First-principles data

Calculations on Sc2BeB3 (space group P6/mmm) with r2SCAN yield a calculated band gap of 0.00 eV.

With HSE06, we obtain for oxygen monofluoride (space group C2) a calculated band gap of 4.46 eV.

Calculations on Sn2TeBr2 (space group R-3m) with HSE06 yield a calculated band gap of 1.56 eV.

With HSE06, we obtain for KBiTe2 (space group R-3m) a calculated band gap of 1.65 eV.